Simulation summary

Formula, Space group, Case, Method, Surface formation energy [J/m²]
Lu3Sb5O12, "I-43m, no. 217", (100) facet, r²SCAN, 1.02
ZrCdZn2, "P4/mmm, no. 123", (101) facet, r²SCAN, 1.50